DFT results

According to GW (G0W0@PBE), Mo4S6SeTe (Pm) (at 8 GPa) has a computed band gap of 0.45 eV.
According to mBJ, InAl₃O₆ (R3) (R3 ordering, 50% unlike pairs) has a computed band gap of 5.58 eV.
According to LDA, ZrTiN₂ (P6̄m2) (+1.5% (0001) biaxial strain, out-of-plane dimension fixed) has a density of states within about 0.2 eV of the Fermi level of 0.258 states/eV per atom, an energy relative to the unstrained cell of 9.930 meV/atom and a mean in-plane stress, positive in tension of 10.12 GPa.
According to WC, MgPbN2 (R-3m) has a bulk modulus of 133 GPa.